Computed values

Q: What does HSE06 ΔSCF give for an O atom (bonded to 1 Ga at 1.85 Å, 1 Zn at 1.96 Å and 1 In at 2.15 Å; 2.6 Å from the defect's centre; 5.2 Å into the amorphous InGaZnO4 from the interface) at an O vacancy (charge 0; 6.3 Å into the amorphous InGaZnO4 from the interface) in a stack of bilayer of a-HfO2 on top of a-InGaZnO4 (remark: atoms' shifts narrowly missed their lab check; one small model of the interface; includes a wider rearrangement of the stack)?
A: The core-level O 1s binding-energy shift (relative to the mean line inside the amorphous InGaZnO4 without the defect) is -0.35 eV.

Task: estimate the RPBE//rev-vdW-DF2 result for the reaction Al(C2H5)2(EtCp)* → Al(C2H5)2* + (EtCp)* on Al/Ru-terminated RuAl(110) (remark: this method puts whole depositions too far uphill; an adsorbate's ring lies on the surface, and has nearly left its metal).
Answer: reaction energy (each species adsorbed separately) -0.75 eV

Task: estimate the r2SCAN+rVV10 result for the reaction Si-O + H2S → Si-SH + H-O of one molecule with one Si-O bond in glassy HfSiO4 (one representative site, d(Si–O) = 1.62 Å, ∠Si–O–Si = 138°, attacked Si bound to 4 O, leaving O to 2 Si) (remark: this method missed its lab check on reaction energies; a learned potential made the glass; other bonds change too; the search is unsure in glasses with a metal).
Answer: free energy of reaction (each gas at 1 bar, 25 °C) 1.47 eV, free energy of reaction (each gas at 1 bar, 400 °C) 2.13 eV and free energy of reaction (each gas at 1 bar, 900 °C) 2.97 eV

Task: estimate the r2SCAN+rVV10 result for the band of the symmetric C-H stretch of CH3 bonded to O (2 modes per cell) at the reacting site after the step N-H* + Si(nPr)(OMe)3 → N-Si(nPr)(OMe)2* + MeOH on β-Si3N4(0001) with 6.0 NH2 and 6.0 NH per nm² (1.5 nm² cell) (remark: such values missed their lab check in r2SCAN+rVV10; the product may have lower forms).
Answer: harmonic wavenumber (intensity-weighted mean) 2979 cm-1, anharmonic wavenumber (Morse estimate) 2846 cm-1 and harmonic wavenumber with D in place of H 2133 cm-1

Q: What does r2SCAN give for an O atom (bonded to 2 In and 1 Ga at 1.85 to 2.16 Å) in amorphous In-Ga oxide (In:Ga = 1:1) (defect-free, quenched sample 7) (remark: such values missed their lab check; a learned potential made the glass)?
A: The quadrupole coupling C_Q of ¹⁷O is 5.70 MHz and the field-gradient asymmetry η is 0.07.

Q: What does r2SCAN with HSE06 band edges give for an In-for-C substitution (In_C) in silicon carbodiimide nitride in Aea2 (remark: the host's gap may be too narrow; this method missed its lab check)?
A: The transition level above valence band (+2/+1) is 0.98 eV and the transition level below conduction band (+2/+1) is 4.79 eV.

Q: What does r2SCAN+rVV10 give for the reaction O-H* + SiH3Cl → O-SiH3* + HCl (first ligand exchange) on SiO2 (amorphous, OH coverage 4.1 nm⁻²) (1.45 nm² supercell) (remark: one patch of a glass that a learned potential made)?
A: The H-Cl distance at the transition state (a bond that the reaction forms) is 2.30 Å, the Si-O distance at the transition state (a bond that the reaction forms) is 1.99 Å, the O-H distance at the transition state (a bond that the reaction breaks) is 0.97 Å and the Si-Cl distance at the transition state (a bond that the reaction breaks) is 2.36 Å.

Q: What does LAK with a full core hole on r2SCAN geometries give for an O atom (neighbours Ga at 1.83 Å (which has 4 O), Ga at 1.87 Å (4 O), In at 2.21 Å (6 O)) in amorphous mixed oxide of indium, gallium and zinc in the atomic proportions 1:4:1 (melt-quench model no. 4, without defects, 1 eV smearing, energy calibration from the experimental ZnO peak position) (remark: not checked against measurements; a learned potential made the glass)?
A: The peak cross-section of the O K-edge absorption (1st of 3 peaks) is 1.22 Mb, the peak cross-section of the O K-edge absorption (2nd of 3 peaks) is 0.90 Mb and the peak cross-section of the O K-edge absorption (3rd of 3 peaks) is 0.90 Mb.

Task: estimate the r2SCAN on HSE06 geometries result for the Sb-vacancy pair (Sb_Ge–V_Ge) in rutile germania in P42/mnm (charge -2, spin 1/2, about C1 symmetry, nucleus: O with 2 Ge at 1.91 Å, with the most spin) (remark: the sign means little, as η is near 1).
Answer: quadrupole coupling eQVzz/h of ¹⁷O -11.7 MHz

Task: estimate the ωB97M-V//ωB97X-D3(BJ) result for the abstraction Ga(C2H5)3(g) + Br(g) → Ga(C2H4)(C2H5)2(g) + HBr(g).
Answer: Eckart tunneling factor at the highest transition state (100 °C) 1, Eckart tunneling factor at the highest transition state (200 °C) 1, Eckart tunneling factor at the highest transition state (300 °C) 1 and Eckart tunneling factor at the highest transition state (400 °C) 1

Q: What does r2SCAN give for vanadium in Im-3m (stretched along [111], otherwise unconstrained)?
A: The lowest phonon frequency (over a small supercell's wavevectors without the translations, negative if imaginary, at 20% tensile strain) is 2.98 THz.

Q: What does rev-vdW-DF2 give for AlH(CH3)2 adsorbed on Al/Sc-terminated Al3Sc(111) precovered with 2.5 acac per nm² (2.03 nm² cell, acac: acetylacetonate) (remark: this method missed its lab check on clean surfaces)?
A: The adsorption energy (negative if bound) is -1.37 eV.

Q: What does r2SCAN give for a free-standing 1.95 nm thick (100) film of titanium monosilicide in Pnma (24 atomic planes, Ti termination top and bottom, bulk-truncated d12(Ti–Si) = 0.86 Å, 300 K, I ∥ [010]) (remark: not checked against measurements; very sensitive to the Fermi level)?
A: The ballistic conductance per width (Fermi level shifted by -0.2 eV) is 8.47 G₀/nm, the ballistic conductance per width (Fermi level shifted by -0.1 eV) is 6.76 G₀/nm, the ballistic conductance per width (Fermi level shifted by +0.1 eV) is 5.97 G₀/nm and the ballistic conductance per width (Fermi level shifted by +0.2 eV) is 5.41 G₀/nm.

Task: estimate the rev-vdW-DF2//r2SCAN+rVV10 result for SiH2Cl2 adsorbed on the hydroxylated (0001) surface of α-Al2O3 carrying 5.1 terminal and 5.1 bridging OH per nm² (molecular adsorbate, areal density 0.73 nm⁻²) (remark: not checked against measurements; at best metastable, as a reacted form is lower in r2SCAN+rVV10).
Answer: adsorption energy (negative if bound) -0.43 eV

Task: estimate the DD-PBE0 on HSE06 geometries result for the Nb-F pair (Nb_Hf–F_i) in monoclinic hafnia in P21/c (charge -2, spin 1, about C1 symmetry, nucleus: Hf with 7 O at 2.03 to 2.35 Å and 1 F at 2.27 Å, 3.38 Å from the atom with the most spin).
Answer: net spin on the atom (in its Voronoi cell) 0.005 electrons

Q: What does r2SCAN+rVV10 give for the reaction Sn-O + H2O → Sn-OH + H-O of one molecule with one Sn-O bond in glassy ZnSnO3 (one 2.15 Å bond selected for a low-lying TS, attacked Sn [6 O], leaving O [2 Sn, 1 Zn], angles 102°, 103° to the bond, product) (remark: a learned potential made the glass; other bonds change too; the attacked bond doesn't fully break)?
A: The distance from the attacked Sn to the leaving O is 2.21 Å, the distance from the attacked Sn to the molecule's O is 2.03 Å, the distance from the molecule's O to the transferred H is 2.32 Å and the distance from the leaving O to the transferred H is 1.06 Å.

Task: estimate the ωB97M-V//ωB97X-D3(BJ) result for the protolysis of Ru(Et)Cp(CO)2 with HBr in the gas phase, yielding Ru(C2H5)Br(CO)2 + CpH.
Answer: Eckart tunneling factor at the highest transition state (100 °C) 1, Eckart tunneling factor at the highest transition state (200 °C) 1, Eckart tunneling factor at the highest transition state (300 °C) 1 and Eckart tunneling factor at the highest transition state (400 °C) 1

Q: What does rev-vdW-DF2//r2SCAN+rVV10 give for the reaction Ca* + 2 F* + 2 SiI4(g) → Ca vacancy + CaI2(g) + 2 SiFI3(g) at a top Ca atom (originally bonded to 7 F) on (111) facet of CaF2 (1.52 nm² surface cell) (remark: r2SCAN+rVV10 missed its lab check on which materials etch)?
A: The overall reaction energy per atom removed is 4.61 eV.

Q: What does PBEsol ΔSCF on r2SCAN+rVV10 geometries give for a surface O atom (bonded to H and Y, and to Al of the adsorbate; 1.0 Å above the adsorbate-free surface's top heavy atom) beside the adsorbed product of the step O-H* + AlMe3 → O-AlMe2* + CH4 on hydroxylated (111)-oriented slab of bixbyite Y2O3 with 3.1 bridged OH groups per nm² (at a coverage of 0.52/nm²) (remark: its lab check passed, but had no case like this; the product may have lower forms)?
A: The core-level O 1s binding energy (from the vacuum level of the adsorbate-free surface, calibrated to one measured line) is 536.03 eV and the core-level O 1s binding-energy shift (relative to the substrate's own line) is 2.88 eV.

Task: estimate the rev-vdW-DF2 result for Rh(c-C(CHCH3)CHCHCHCH)* → Rh* + c-C(CHCH3)CHCHCHCH* on Rh(100) (remark: DFT didn't follow the whole path).
Answer: Rh-C distance in the transition state (breaking bond) 2.29 Å, magnitude of the transition state's imaginary frequency (rigid slab) 144 cm-1, net Bader charge on the adsorbate in the transition state -0.27 e and zero-point correction to the forward barrier -0.06 eV

Q: What does r2SCAN on r2SCAN+rVV10 geometries give for the adsorbed product of the step Si-H* + CoCp(CO)2 → Si-Co(CO)2* + CpH on hydrogen-passivated Si(100)-2×1 surface with a single H on every dimer atom (at a coverage of 0.85/nm²) (remark: the product may have lower forms)?
A: The shift of the vacuum level by the adsorbate (relative to the adsorbate-free surface) is 0.44 eV.

Q: What does HISS give for the O-vacancy pair (O_As–V_As) in gallium arsenide (M_tot = 1 μ_B at q = -1, M_tot = 0 μ_B at q = -2, metastable state at q = -1) (remark: one charge is never the lowest (negative U); the same atoms are lower as another defect; such values missed their lab check)?
A: The relaxation energy (charge -1, from the geometry of charge -2) is 0.54 eV and the relaxation energy (charge -2, from the geometry of charge -1) is 0.65 eV.

Task: estimate the DD-RSH-CAM + a hydrogenic model with r2SCAN's band mass result for a Li-for-Sn substitution (Li_Sn) in α-tin monoxide (remark: an unsure finite-size correction; the host's gap may be too wide; this method missed its lab check).
Answer: transition level below conduction band (0/-1) 0.45 eV

Q: What does PBE0-D3(BJ)/SMD//B3LYP-D4 give for cleavage of Si-C in Si(OH)3-C2H5(aq) under acid hydrolysis by H3O⁺, cluster model of an as-deposited or plasma-exposed low-k dielectric film (extra explicit H2O: 3, etchant: 1 mol/L, mechanism: dissociative) (remark: this method missed its lab check; probably too high, as the hydronium must stay beside the bond)?
A: The Gibbs energy of the reactant complex relative to the separated reactants (25 °C) is 21.0 kJ/mol, the Gibbs energy of the first transition state relative to the separated reactants (Si-C breaks and H transfer, 25 °C) is 161.9 kJ/mol, the Gibbs energy of the intermediate relative to the separated reactants (with the bond broken and nothing in its place, 25 °C) is 122.8 kJ/mol and the Gibbs energy of the product complex relative to the separated reactants (25 °C) is -55.6 kJ/mol.

Task: estimate the ωB97M-V/SMD//B3LYP-D4 result for Ge-Si bond oxidation in an aqueous medium with ClO⁻ as the oxidant (SiGe represented by a GeH(OH)2-SiH3 cluster) (3 extra explicit H2O, [etchant] = 1 M, multistep oxidation pathway) (remark: this method missed its lab check; only the oxidant's O transfer was searched, and its Cl transfer may be much faster; ωB97M-V's barriers for Ge and SiGe are far above those from measured etch rates).
Answer: gas-phase electronic part of the Gibbs energy barrier at 25 °C -95.5 kJ/mol, continuum solvation part of the Gibbs energy barrier at 25 °C 69.1 kJ/mol, zero-point part of the Gibbs energy barrier at 25 °C 16.4 kJ/mol, thermal enthalpy part of the Gibbs energy barrier at 25 °C -5.4 kJ/mol and entropic (-TΔS) part of the Gibbs energy barrier at 25 °C 65.8 kJ/mol

Task: estimate the rev-vdW-DF2 result for the transition state for diffusion of F into the stepped Ir(211) surface (the most weakly bound atom of an adsorbed layer of 9.6 F atoms/nm² (7 per cell), with the others left on the surface, between its most stable site up to 2.15 Å deep and that 2.15 to 4.3 Å deep) (remark: the saddle leads to a state with a displaced host atom).
Answer: height of F above the clean surface's top atoms -3.27 Å, distance from F to the nearest Ir 2.06 Å, distance from F to the nearest other F of the layer 4.92 Å and Bader charge of F -0.63 e

Task: estimate the DD-PBE0 on HSE06 geometries result for the Nb-vacancy pair (Nb_Zr–V_O) in m-zirconium dioxide (charge -1, spin 1, on the O site with 4 Zr at a mean 2.21 Å, about C1 symmetry, nucleus: Nb with 6 O at 2.12 to 2.27 Å, part of the defect and with the most spin) (remark: transition-metal guests' couplings missed their lab check; much of the isotropic part may be the PAW potential's error; the PAW potential put a test molecule's isotropic part far off; the orbital term is left out, and may be large).
Answer: isotropic ⁹³Nb hyperfine coupling a -169 MHz

Task: estimate the HISS result for an O vacancy near the interface of SiO2 on Si(001) (3.1 Å into the amorphous SiO2 from interface 2, at a site bonded to 2 Si) (remark: one site in one model; one charge is only metastable; its rebonding leaves an atom further out short of a bond; the defect moves or rebonds away from this site; not converged with the cell's size; the same calculation in HSE06 missed its lab check).
Answer: transition level above valence band of Si (+2/0) -0.71 eV

Q: What does HSE06 give for the Cd-Cd pair (Cd_Ga–Cd_Ga) in gallium phosphide (charge -1, spin 1/2, about C2v symmetry, nucleus: P with 2 Ga at 2.30 Å and 2 Cd at 2.52 Å, with the most spin) (remark: the isotropic part lacks core polarization)?
A: The principal ³¹P hyperfine value (smallest in size) is -55.6 MHz, the principal ³¹P hyperfine value (middle in size) is -57.5 MHz and the principal ³¹P hyperfine value (largest in size) is 333 MHz.

Q: What does PBEsol on HSE06 geometries give for the Mn-Li pair (Mn_Ga–Li_i) in gallium nitride (charge 0, spin 5/2, about Cs symmetry, nucleus: Ga with 4 N at 1.91 to 1.97 Å, 3.04 Å from the atom with the most spin)?
A: The net spin on the atom (in its Voronoi cell) is 0.012 electrons.

Task: estimate the HSE06 ΔSCF on r2SCAN+rVV10 geometries result for an S atom (bonded to H and C, and to Ga of the surface) of intact adsorbed EtSH on pristine In0.5Ga0.5As(110) (at a coverage of 0.69/nm²) (remark: not checked against measurements; the alloy is an ordered stand-in).
Answer: core-level S 2p3/2 binding-energy shift (relative to S bonded to H and C in gaseous EtSH) -0.67 eV

Q: What does r2SCAN-D4/SMD//B3LYP-D4 give for the aqueous cleavage of the Si-Ge bond of Si(OH)3-GeH3 (a cluster model of SiGe) by HF with H3O⁺ (3 further explicit waters, etchant at 1 mol/L, its parts already together, associative path) (remark: this method missed its lab check; in ωB97M-V/SMD it lies below a neighboring minimum, so is no barrier from that side)?
A: The Gibbs energy of the third transition state relative to the separated reactants (2 H transfers, 25 °C) is 50.2 kJ/mol.